First-principles data

r2SCAN predicts that lithium-site silver (Ag_Li) in wurtzite LiBr (#186) (substitution level 1/18) has a length of lattice vector c of 6.709 Å, a mean distance between the dopant and its 4 nearest neighbours of 2.693 Å and a volume change per atom of 1.203 %. LDA predicts that a sheet of SnMoS4 (#12) (1L) has a calculated band gap E_g of 0.00 eV.